Calculated properties

LaCoNi in P-6m2 was studied in DFT (r2SCAN) (remark: With all its spins parallel, the crystal lies 34 meV per spin above this order in r2SCAN, which is far less than in the model. So its spins don't follow the model, and none of these values can be relied on), where its paramagnetic Curie temperature θ<sub>p</sub> equals -223 K.
Within DFT (r2SCAN), Cr4ZnGeC2 in P-6m2 is found to have a paramagnetic Curie temperature θ<sub>p</sub> of -429 K.
Within DFT (r2SCAN), Sr2La6Cu3IrO16 in C2/m is found to have a paramagnetic Curie temperature θ<sub>p</sub> of -18 K.
Cu2Mn3O8 in C2/m was studied in DFT (r2SCAN), where its paramagnetic Curie temperature θ<sub>p</sub> equals -113 K.
Within DFT (r2SCAN), hexagonal Mn<sub>3</sub>Pt in P6<sub>3</sub>/mmc is found to have a paramagnetic Curie temperature θ<sub>p</sub> of -1290 K.
orthorhombic TiZn<sub>5</sub> in Immm was studied in DFT (r2SCAN) (remark: With all its spins parallel, the crystal lies 0.42 meV per spin above this order in r2SCAN, which is far more than in the model. So its spins don't follow the model, and none of these values can be relied on), where its paramagnetic Curie temperature θ<sub>p</sub> equals 363 K.
orthorhombic Zr<sub>3</sub>FeN in Cmcm was studied in DFT (r2SCAN), where its paramagnetic Curie temperature θ<sub>p</sub> equals -251 K.
Within DFT (r2SCAN), tetragonal Ti<sub>2</sub>PtIn in P4/mmm is found to have a paramagnetic Curie temperature θ<sub>p</sub> of 258 K.
Within DFT (r2SCAN), Sc4Co2IrCu in R-3m is found to have a paramagnetic Curie temperature θ<sub>p</sub> of 210 K.
Within DFT (r2SCAN), Cr3AlB4 in Pmmm is found to have a paramagnetic Curie temperature θ<sub>p</sub> of -139 K.
Within DFT (r2SCAN), Fe2RhO6 in P42/mnm is found to have a paramagnetic Curie temperature θ<sub>p</sub> of 171 K.
MoCrCo in Imma was studied in DFT (r2SCAN), where its paramagnetic Curie temperature θ<sub>p</sub> equals -100 K.
Within DFT (r2SCAN), V2RhPt9 in P4/mmm is found to have a paramagnetic Curie temperature θ<sub>p</sub> of 291 K.
rhombohedral NaBa<sub>3</sub>IrO<sub>6</sub> in R-3c was studied in DFT (r2SCAN), where its paramagnetic Curie temperature θ<sub>p</sub> equals 5.5 K.
Within DFT (r2SCAN), tetragonal CaMnFeP<sub>2</sub> in I-4m2 is found to have a paramagnetic Curie temperature θ<sub>p</sub> of -1600 K.
Within r²SCAN+U, tetragonal SrEu<sub>2</sub>SbBr<sub>3</sub> in P4/mmm is found to have a paramagnetic Curie temperature θ<sub>p</sub> of -23 K.
Within DFT (r2SCAN), monoclinic MnSbTe in P2<sub>1</sub>/c is found to have a paramagnetic Curie temperature θ<sub>p</sub> of 344 K.
hexagonal CoTe in P6<sub>3</sub>/mmc was studied in DFT (r2SCAN) (remark: With all its spins parallel, the crystal lies 9.5 meV per spin above this order in r2SCAN, which is far less than in the model. So its spins don't follow the model, and none of these values can be relied on), where its paramagnetic Curie temperature θ<sub>p</sub> equals 146 K.
orthorhombic ZnMn<sub>11</sub>O<sub>16</sub> in C222 was studied in DFT (r2SCAN), where its paramagnetic Curie temperature θ<sub>p</sub> equals -379 K.
CrMn3 in P4/mmm was studied in DFT (r2SCAN), where its paramagnetic Curie temperature θ<sub>p</sub> equals -2600 K.
orthorhombic AgMnO<sub>2</sub> in Cmcm was studied in DFT (r2SCAN), where its paramagnetic Curie temperature θ<sub>p</sub> equals -204 K.
cubic Ti<sub>6</sub>SnBi in Pm-3 was studied in DFT (r2SCAN), where its paramagnetic Curie temperature θ<sub>p</sub> equals 230 K.
tetragonal Eu<sub>2</sub>SiO<sub>3</sub>Cl<sub>2</sub> in I4/m was studied in r²SCAN+U, where its paramagnetic Curie temperature θ<sub>p</sub> equals 3.7 K.
Within r²SCAN+U, orthorhombic Na<sub>2</sub>AgMnCl<sub>5</sub> in Cmc2<sub>1</sub> is found to have a paramagnetic Curie temperature θ<sub>p</sub> of -4.4 K.